[DFT-r2SCAN] CaMg2Zn2Sn2 (R-3m): calculated band gap with spin-orbit coupling = 0.00 eV
[DFT-r2SCAN] ZrTi5Ir6 (Immm): calculated band gap with spin-orbit coupling = 0.00 eV
[DFT-HSE06] CuMg14AlO16 (Pmmm): calculated band gap with spin-orbit coupling = 2.64 eV
[DFT-r2SCAN] TiMnCo2Pt2Al2 (P-4m2): calculated band gap with spin-orbit coupling = 0.00 eV
[r²SCAN+rVV10] Cu3GaTe4 (Pmn21): calculated band gap with spin-orbit coupling = 0.00 eV
[DFT-HSE06] Sr3Ta2O7 (I4/mmm): calculated band gap with spin-orbit coupling = 0.00 eV
[DFT-r2SCAN] CuAu14Si (Amm2): calculated band gap with spin-orbit coupling = 0.00 eV
[DFT-HSE06] Pd5SnSi (P4/mmm): calculated band gap with spin-orbit coupling = 0.00 eV
[DFT-r2SCAN] NbCoNiPt (Pmmm): calculated band gap with spin-orbit coupling = 0.00 eV
[DFT-r2SCAN] HfTiSbP (P-6m2): calculated band gap with spin-orbit coupling = 0.00 eV
[DFT-HSE06] La2Pd4BiSb3 (P-4m2): calculated band gap with spin-orbit coupling = 0.00 eV
[DFT-HSE06] RhSbTe (P21/c): calculated band gap with spin-orbit coupling = 0.00 eV
[r²SCAN+rVV10] CaPd2Bi3 (Pmc21): calculated band gap with spin-orbit coupling = 0.00 eV
[DFT-HSE06] SrZr4Te8 (C2/m): calculated band gap with spin-orbit coupling = 0.00 eV
[DFT-r2SCAN] Ti6InBi (Pm-3): calculated band gap with spin-orbit coupling = 0.00 eV
[DFT-HSE06] Ba3Bi2Sb4 (C2/m): calculated band gap with spin-orbit coupling = 0.00 eV
[DFT-r2SCAN] BaTl2 (P63/mmc): calculated band gap with spin-orbit coupling = 0.00 eV
[DFT-r2SCAN] LaTaN2 (R-3m): calculated band gap with spin-orbit coupling = 0.00 eV
[DFT-r2SCAN] Cu3Au6Zn2 (P-1): calculated band gap with spin-orbit coupling = 0.00 eV
[r²SCAN+rVV10] Tl6TaVS8 (P-43m): calculated band gap with spin-orbit coupling = 2.10 eV
[DFT-r2SCAN] RhAuSn4 (P4/mmm): calculated band gap with spin-orbit coupling = 0.00 eV
[r²SCAN+U+rVV10] CuPtCl5 (C2/c): calculated band gap with spin-orbit coupling = 0.12 eV
[r²SCAN+rVV10] YbGa2Se4 (Cccm): calculated band gap with spin-orbit coupling = 0.00 eV
[DFT-HSE06] AuInP2 (C2/m): calculated band gap with spin-orbit coupling = 0.00 eV